Crystal & Case & Theory & Remark & Result \\
\hline
monoclinic HfO$_{2}$ & Cu interstitial neighboring Sr replacing Hf, charge +2, spin 1/2, about C1 symmetry, nucleus: Hf with 7 O at 2.01 to 2.33 Å, 2.08 Å from the atom with the most spin & DFT-HSE06 & - & atomic spin population (Voronoi partitioning) -0.014 electrons; s contribution to the site's PAW-sphere spin magnetisation -0.001 electrons; p-orbital spin population in the atom's PAW sphere -0.001 electrons; d-orbital spin population in the atom's PAW sphere -0.013 electrons \\
(101) face of α-cristobalite (SiO$_{2}$) bearing 4.9 single silanols (≡Si–OH) per square nanometre & reaction O-H* + SiH2Me2 → O-SiHMe2* + H2 (first ligand exchange), 1.63 nm² cell & transition-state theory on rev-vdW-DF2//r²SCAN+rVV10 & r2SCAN+rVV10 missed its lab check on barriers & decadic logarithm of the rate of passage over the barrier (s⁻¹ per empty site) starting from gas at 1 Torr and 100 °C -14.0; decadic logarithm of the rate of passage over the barrier (s⁻¹ per empty site) starting from gas at 1 Torr and 200 °C -10.8; decadic logarithm of the rate of passage over the barrier (s⁻¹ per empty site) starting from gas at 1 Torr and 300 °C -8.6; decadic logarithm of the rate of passage over the barrier (s⁻¹ per empty site) starting from gas at 1 Torr and 400 °C -7.1; common logarithm of the rate coefficient in s⁻¹ for reaction from the adsorbed state at T = 100 °C -7.4; common logarithm of the rate coefficient in s⁻¹ for reaction from the adsorbed state at T = 200 °C -3.3 \\